Computed values

Q: What does DFT-r2SCAN give for Sc<sub>3</sub>Ni<sub>2</sub>Ge<sub>3</sub> [Cmcm, No. 63]?
A: The N(E<sub>F</sub>) is 0.34 per eV per atom.

Task: estimate the r2SCAN+U+rVV10 result for CsMn<sub>4</sub>Cl<sub>9</sub> [I4<sub>1</sub>/a, No. 88].
Answer: in-plane (ab) hole effective mass 34 m_e and hole effective mass along the c axis 11 m_e

Task: estimate the DFT-r2SCAN result for ZrTiPt6 [P63/mmc].
Answer: mean atomic volume 15.7 A^3/atom

Q: What does r2SCAN+rVV10 give for CH<sub>3</sub>Cl<sub>3</sub>Sn [Pnma, No. 62]?
A: The Sn 5s electron count per atom (filled states) is 1.1, the mean energy of the filled tin 5s states measured from the valence band edge is -6.97 eV, the Sn 5p electron count per atom (filled states) is 1.7, the C 2p electron count per atom (filled states) is 3.6, the mean energy of the filled carbon 2p states measured from the valence band edge is -3.12 eV and the H 1s electron count per atom (filled states) is 0.8.

Task: estimate the DFT-r2SCAN result for Rh<sub>6</sub>Zn<sub>5</sub>Sn [Cmmm, No. 65].
Answer: mean Bader atomic volume of rhodium 16.5 Å³, mean Bader atomic volume of zinc 10.6 Å³ and mean Bader atomic volume of tin 14.0 Å³

Task: estimate the r2SCAN+rVV10 result for Ba<sub>2</sub>InCrTe<sub>5</sub> [Cmc2<sub>1</sub>, No. 36].
Answer: band gap pressure coefficient 32.6 meV/GPa, calculated band gap volume deformation potential -1.03 eV, calculated rate of change of the minimum vertical gap with the natural logarithm of volume -0.69 eV, volume dependence of the magnetic moment, ∂ln m/∂ln V 0.36 and bulk modulus 31.6 GPa

Q: What does DFT-r2SCAN give for Sr<sub>2</sub>PO<sub>3</sub>N [Pnma, No. 62]?
A: The band gap pressure coefficient is 54.6 meV/GPa, the calculated band gap volume deformation potential is -4.82 eV and the bulk modulus is 88.2 GPa.

Task: estimate the r2SCAN+rVV10 result for Cs<sub>2</sub>Hg<sub>3</sub>Cl<sub>8</sub> [C2/m, No. 12].
Answer: cesium electric field gradient (V<sub>zz</sub>) -2.40 ×10²¹ V/m², electric field gradient asymmetry η at the cesium nucleus 0.57, magnitude of e²qQ/h at the Cs site 0.199 MHz and highest NQR transition frequency for Cs 0.041 MHz